DFT results

formula, symmetry, method, ρ × λ (worst axis) [×10⁻¹⁶ Ω m²]
Sr2Ag3Zn2, C2/m, r²SCAN, 21.2